* wurtzite ZnO [P63mc], Si on Zn's site next to a vacancy of Zn, charge +1, spin 1/2, about C1 symmetry, nucleus: Si with 4 O at 1.62 to 1.67 Å, part of the defect, 5.28 Å from the atom with the most spin: PBEsol on HSE06 geometries (remark: the isotropic part lacks core polarization) Si-29 contact hyperfine constant 0.17 MHz, ²⁹Si dipolar hyperfine coupling T (A∥ = a_iso + 2T) -0.06 MHz
* clean monoclinic HfO2(001), ordered monolayer of the thiol C6H6S (R-SH → RS* + H*, R = phenyl, H* on a surface anion): optB88-vdW on rev-vdW-DF2 geometries (remark: not checked against measurements; a small difference, which magnifies errors; at one density or more, includes a rearrangement of the surface) grafting energy per additional molecule between grafting densities of 2.53 and 3.79 nm⁻² (negative = favourable) -1.4 eV
* aqueous [TiO(CHO2)(OH)(H2O)3], distorted octahedral, singlet, ligand bound by 1 carboxyl O; ligand, in any protonation state: formate: B3LYP-D4/C-PCM with no outer waters O-H bond distance (most positive H) 0.972 Å, vibrational zero-point energy 299.0 kJ mol⁻¹, number of atoms directly bonded to the titanium atom 6
* bare molybdenum(110), MoCl5 adsorbed on a full inhibitor layer of butanethiol (bound by BuSH → C4H9S* + ½ H2; 5.9 per nm²), 1.54 nm² supercell: transition-state theory on optB88-vdW//r²SCAN+rVV10 (remark: not checked against measurements; each molecule is taken to wait as the bound ion; it binds more strongly between the inhibitors; the adsorbed precursor is ionized, so this holds only at about one per cell; with estimated vibrations) Arrhenius desorption activation energy of the intact molecule at 400 °C 1.38 eV, log10 of the molecular desorption rate constant in s⁻¹ at 250 °C 3.5, log10 of the molecular desorption rate constant in s⁻¹ at 400 °C 6.5, log10 of the molecular desorption rate constant in s⁻¹ at 550 °C 8.4
* the gas-phase dissociation TaOCl3 → TaCl3 + O: B2GP-PLYP-D3(BJ)//ωB97X-D3(BJ) (remark: not checked against measurements; a ground state's spin is unsure) BDE(0 K) 8.32 eV
* a-InGaZnO (In:Ga:Zn = 4:1:1), O atom (bonded to 4 In at 2.10 to 2.40 Å), non-defective cell, melt-quench realization 3: r²SCAN with semicore states (remark: such values missed their lab check; a learned potential made the glass; the sign means little, as η is near 1) C_Q(¹⁷O) -2.92 MHz
* glassy SiO_x at x = 1.5 (Si44O66 structural model), reaction Si-O + H2O → Si-OH + H-O of one molecule with one Si-O bond, single site selected for low ETS, d(Si–O) = 1.65 Å, θ(Si–O–Si) = 121°, attacked Si bonded to 3 O + 1 Si, leaving O to 2 Si: r²SCAN on r²SCAN+rVV10 geometries (remark: the same calculation in r2SCAN+rVV10 missed its lab check on reaction energies; the glass is a bond-switching model) net reaction energy E_rxn (reference: molecule in vacuum and empty glass matrix, negative values favorable) -0.03 eV
* H-precovered GaN(0001), reaction site excepted, reaction Al(CH3)3(g) + NH2* → NH(Al(CH3)2)* + CH4(g) (exchange with a surface group; the two bonds swap partners) at a surface Ga atom, 0.75 ML H coverage, H on an adjacent Ga, 1.05 nm² surface cell: r²SCAN+rVV10 (remark: other bonds change too; the surface rearranged as it relaxed) ΔZPE of the activation barrier, relative to the path's initial state -0.13 eV, ΔZPE of the transition state relative to the separated reactants -0.03 eV, zero-point vibrational energy (ZPVE) correction to the reaction energy between separated reactants and separated products 0.00 eV
* near-interfacial H_i defect in an a-ZrO2/a-Al2O3 stack, 2.7 Å from interface 1 in a-Al2O3, bonded to 1 O for q = +1 and to 1 Al for q = -1: TASK (remark: one site in one model; shallow levels aren't counted) lowest-formation-energy charge state with the Fermi level at the valence band edge of amorphous ZrO2 1 e, stable charge state at the CBM of amorphous ZrO2 -1 e
* the gas-phase dissociative electron attachment e⁻ + SiF3(StBu) → SiF3⁻ + StBu: r²SCAN-D4//ωB97X-D3(BJ) (remark: not checked against measurements) 0 K thermochemical limit for the reaction 1.74 eV
* gaseous Ti(O)H2⁻, doublet, anion of: dihydridooxotitanium: ωB97X-D3(BJ) R_Ti–O 1.648 Å, Ti–H distance (center to ligand) 1.868 Å, H–Ti–H angle 123 deg, H–Ti–O angle 118 deg
* layered hexagonal (held flat) Zn0.67Mg0.33O with Ge on 2.08% of the cation sites and compensating vacancies on 2.08% of the cation sites, stress-free, one quasi-random Zn30Mg16GeO48 cell: LDA (remark: not checked against measurements) lattice parameter a 3.404 Å, c-axis lattice constant 4.295 Å
* the reaction SiH2Cl2* → SiH2Cl* + Cl* on Co/Si-terminated CoSi(100) precovered with 8.5 Cl per nm², 1.17 nm² cell: r²SCAN+rVV10//rev-vdW-DF2 (remark: the same calculation in rev-vdW-DF2 missed its lab check on clean surfaces' barriers; the layer rearranges into a higher form than its reference, and a lower one may exist; the slab's lower magnetic state isn't used) saddle-point energy with respect to the gaseous reactant 2.20 eV
* a-HfO2/a-In3GaZn2O8 interface with a nearby oxygen vacancy, interface 1, depth 0.4 Å into a-HfO2, CN(Hf) = 2, CN(In) = 1, CN(Zn) = 1: HISS (remark: one site in one model; includes a wider rearrangement of the stack; not converged with the cell's size; a lower structure may be missing; the same calculation in HSE06 missed its lab check) ε(+2/0) − E_VBM, a-In3GaZn2O8 2.63 eV
* wurtzite Al0.75Sc0.25N doped with 16.7% Y on the cation sites, (0001) monodomain film, in-plane biaxial strain +2%, a single quasi-random Al28Sc12Y8N48 configuration: r2SCAN (remark: not checked against measurements) e33 2.99 C/m², e31 -0.67 C/m², e15 -0.16 C/m², effective thin-film piezoelectric coefficient e31,f -2.81 C/m²
* clean (100)-oriented TiN surface, reaction RuO4 → RuO3* + O* at a full inhibitor layer of trichloro(propyl)silane (bound by Si(nPr)Cl3 → SiC3H7Cl2* + Cl*; 1.7 per nm²), 1.78 nm² supercell: rev-vdW-DF2//r²SCAN+rVV10 (remark: not checked against measurements; its electronic state is in doubt) apparent barrier (transition state vs. separated reactants) -3.51 eV, reaction barrier from the adsorbed state 1.58 eV, inhibitor-induced shift in transition-state energy (inhibited minus uninhibited surface, each at its best site) 2.11 eV, energy change of reaction from isolated reactants to adsorbed products -3.81 eV
* tetragonal rutile tin(IV) oxide, (H_{i}–In_{Sn}) defect complex, defect charge of 0: r2SCAN (remark: such values missed their lab check, which had only other elements) defect-induced change in the 3d binding energy of one tin atom 2.6 Å from the center of the defect (initial-state model, relative to the perfect crystal) 0.17 eV, initial-state Sn 3d BE shift vs. pristine bulk (one atom at 3.0 Å from the defect center, lower-valued of 2 distinct environments there) -0.01 eV, Sn 3d BE(defective) − BE(pristine), initial state only, single atom, higher-valued of 2 kinds of site at 3.0 Å from the defect centre 0.24 eV, defect-induced change in the 3d binding energy of one tin atom 4.1 Å from the center of the defect (initial-state model, relative to the perfect crystal) -0.25 eV
* (21-32) twin boundary in WC-type WC: r2SCAN minimum C-C distance 1.44 Å, shortest C–W interatomic distance 2.10 Å, minimum W-W distance 2.57 Å
* gas-phase reaction Co(iPr-amd)2 → Co(iPr-amd)(CH3) + CH3CH(CH3)NC(CH3)NCHCH3, iPr-amd: N,N'-diisopropylacetamidinate: optB88-vdW//PBE0-D3(BJ) (remark: not checked against measurements) ΔH_rxn at 298 K 229.7 kJ mol⁻¹
* amorphous Si3N4 with 4.3 NH2 and 4.3 NH per nm², reaction N-H* + MoCl5 → N-MoCl4* + HCl at a full inhibitor layer of acetylacetone (enol) (bound by Hacac + NH2* → C5H7O2* + NH3; 3.4 per nm²), less one molecule per cell,, 1.16 nm² cell: rev-vdW-DF2//r²SCAN+rVV10 (remark: not checked against measurements; its edge-sharing tetrahedra may be unusually reactive; one patch of a glass that a learned potential made; the slab has a lower form) E(separated products) − E(separated reactants) -0.21 eV
* gas-phase DEA reaction POBr + e⁻ → PBr + O⁻: PBE0-D3(BJ)//ωB97X-D3(BJ) (remark: not checked against measurements) 0 K thermochemical limit for the reaction 4.83 eV
* amorphous In-Ga-Zn oxide (In:Ga:Zn = 3:1:2), O atom (neighbours Zn at 1.97 Å (which has 4 O), In at 2.10 Å (6 O), In at 2.16 Å (5 O), In at 2.31 Å (5 O)), defect-free, quenched sample 1: r²SCAN ΔSCF (remark: not checked against measurements; a learned potential made the glass) O 1s core-level binding energy shift relative to the O average in the defect-free film -0.20 eV
* in-plane N_Te + V_Te pair in a suspended 2H-MoTe2 monolayer: HSE06 highest accessible stable charge state q 0.00 e, minimum stable defect charge q_min -1 e
* amorphous indium zinc oxide with an atomic In:Zn ratio of 1:1, Zn atom (bonded to 4 O; 3.54 Å from the defect) at interstitial H (charge -1; as H on metal; nearest metals In at 1.8 Å, In at 2.0 Å, In at 2.9 Å, In at 2.9 Å and In at 3.0 Å): r2SCAN (remark: not checked against measurements; a learned potential made the glass; usually not the lowest form at this charge; without the cell's charged background, about 0.2 eV higher per unit of positive charge; with the core hole its sign may differ) initial-state contribution to the Zn 1s binding energy shift from the average over Zn atoms in the defect-free film -0.12 eV, initial-state Zn 1s core-level binding energy shift relative to the same atom in the defect-free structure -0.03 eV
* CaF2-type nickel disilicide, As_{Si}: RPBE (remark: not checked against measurements) triply degenerate eigenvalue of the elastic dipole tensor (> 0 for dilatation of the crystal) 5.0 eV
* Ni in place of one Si atom in the top plane of the Ru/Si-terminated CsCl-type RuSi(110) surface: RPBE on rescaled rev-vdW-DF2 geometries (remark: the same calculation in rev-vdW-DF2 missed its lab check on pure metals) substitution energy E_sub (Ni from FM bulk Ni, Si to bulk Si) 1.53 eV, segregation energy ΔE_seg referenced to a like site 4.2 Å beneath the surface (negative values favour this site) 0.16 eV
* the gas-phase dissociative electron attachment e⁻ + Si(vinyl) → Si⁻ + C2H3: ωB97M-V//ωB97X-D3(BJ) (remark: not checked against measurements) 0 K thermochemical limit for the reaction 2.24 eV
* amorphous In-Ga oxide (In:Ga = 2:1), O atom (bonded to 2 In and 1 Ga; 3.57 Å from the defect) at an O vacancy (charge 0; the missing O was bonded to 1 In and 2 Ga; nearest metals In at 1.7 Å, Ga at 1.8 Å, Ga at 2.5 Å, Ga at 3.3 Å and In at 3.4 Å): r2SCAN (remark: such values missed their lab check; a learned potential made the glass; includes a lasting rearrangement of the glass) C_Q(¹⁷O) -5.37 MHz, ηQ 0.70
* aqueous Sn(OH)3-OSn(OH)3 + F⁻ reaction (Sn–O cleavage, SnO2 cluster model), no further explicit waters, etchant at 1 mol/L, a path on which the metal first binds the new group: ωB97M-V/C-PCM//B3LYP-D4 (remark: this method missed its lab check; the metal has fewer neighbors than in many solids, so may react far more easily than its film; the metal may hold too few waters; with so few waters the separated reactants lie too high, so the etchant seems too reactive; ωB97M-V's barriers on metals are below measured ones; forms with a further bridge, which can be much lower, were left out) ΔG‡ at 25 °C (maximum rise in G from the reactants or any prior minimum) 119.2 kJ mol⁻¹, per-bond log10 TST rate (rate in s⁻¹) for 1 M etchant at T = 25 °C -8.1
* the reaction Al(N(CH3)3)* → Al* + N(CH3)3* on Rh(111) precovered with 11.9 AlF per nm², 1.01 nm² cell: rev-vdW-DF2 (remark: this method puts whole depositions too far uphill; the layer rearranges into a higher form than its reference, and a lower one may exist; the search may have missed a lower arrangement of the layer) reaction energy with each species adsorbed separately 0.12 eV
* cation-anion co-doped m-ZrO2 (P21/c), Ga on 6.25% of cation sites, F on 3.12% of anion sites, stress-free, Zr30Ga2O62F2 SQS supercell, one configuration: LDA (remark: not checked against measurements) relative energy (polar Pca2_1 phase = 0) -28.8 meV per formula unit
* Sr-doped monoclinic HfO2 (P21/c) with Sr on 3.12% of cation sites and charge-compensating vacancies on 1.56% of O sites, epitaxially strained to the (001) plane of the polar phase at +2% biaxial strain, in its own lowest-energy orientation, single Hf31SrO63 SQS: LDA (remark: not checked against measurements) smallest of the three pseudocubic lattice parameters 5.082 Å, bpc (apc ≤ bpc ≤ cpc) 5.088 Å, long-axis lattice parameter of the pseudocubic cell 5.297 Å